Simulation summary

| Formula | Space group | Method | Result | measured |
|---|---|---|---|---|
| Sc3MgN | Cm, #8 | r2SCAN | interstitial electron count per f.u. 0.33 | - |
| Li3DySb2 | P-3m1, #164 | r2SCAN | avg. Bader charge (Li) 0.86 e; avg. Bader charge (Dy) 1.66 e; avg. Bader charge (Sb) -2.12 e | - |
| KNaMg2Si4O10F2 | C2/m | r2SCAN | Pugh ratio (K/G) 2.60; longitudinal sound velocity vL 6.23 km s⁻¹; transverse elastic wave velocity vt 3.14 km s⁻¹; average sound velocity 3.52 km s⁻¹; Debye temperature 457 K; κph,min 1.3 W m-1 K-1 | - |
| Gd2W2O9 | P21/c, #14 | r2SCAN | n-type DOS effective mass 8.4 m_0; conduction band effective density of states Nc at 300 K 6.1e+20 per cm³; gap to the next-higher conduction band in the same spin channel 0.00 eV; hole effective mass 4.3 m_0; density of states effective mass of holes 8.0 m_0; hole effective density of states (Nv) at 300 K 5.7e+20 per cm³ | - |
| Cu3Zn | Imm2, #44 | r2SCAN | ΔHf -0.06 eV per atom | Cu3Zn (phase not stated): formation enthalpy -30.1 kJ/mol (298 K) |
| LiVRhGa | F-43m, #216 | r2SCAN | Li–Ga nearest-neighbor distance 2.56 angstrom; Li–V nearest-neighbor distance 2.56 angstrom; V–Rh nearest-neighbor distance 2.56 angstrom | - |
| Sr2MgAu3Al4 | P-4m2, #115 | r2SCAN | bulk modulus K 72 GPa | - |
| RbAg(SeO4)2 | C2/m, #12 | r2SCAN | ΔE(VB1–VB2) 0.02 eV | - |